a substitutional Rh impurity at a lattice site 4.4 Å beneath the (110) surface of Mo was studied in rev-vdW-DF2, where its height of Rh relative to the top atomic plane of the clean surface equals -4.38 Å, its off-site relaxation distance of rhodium equals 0.01 Å, its r(Rh–nearest Mo) equals 2.76 Å, its QTAIM charge of Rh equals -0.86 e and its maximum host-atom displacement equals 0.06 Å.

Within rev-vdW-DF2, Rh in place of one Ti atom 1.8 Å below the Si-terminated C54-TiSi2(111) surface (axes a < b < c) (remark: the clean surface is partly reconstructed) is found to have a height of Rh relative to the top atomic plane of the clean surface of -2.17 Å, an off-site relaxation distance of rhodium of 0.41 Å, a r(Rh–nearest Si) of 2.42 Å, a QTAIM charge of Rh of -0.85 e and a maximum host-atom displacement of 0.28 Å.

the NiAl(110) slab with one Rh atom substituted at the Al site 4.2 Å below its Al/Ni-terminated surface was studied in rev-vdW-DF2, where its height of Rh relative to the top atomic plane of the clean surface equals -4.16 Å, its off-site relaxation distance of rhodium equals 0.01 Å, its r(Rh–nearest Ni) equals 2.61 Å, its r(Rh–nearest Al) equals 2.76 Å, its QTAIM charge of Rh equals -0.92 e and its maximum host-atom displacement equals 0.13 Å.